single Pb atom on suspended h-BN monolayer with a tetravacancy centred on one N whose 6 edge atoms are each terminated by one H, at the site where it adsorbs / r2SCAN+rVV10 / Bader charge of Pb: 0.01 e / Hirshfeld moment of Pb: 1.70 μB / net spin moment: 2 μB / shortest Pb-N distance: 2.69 Å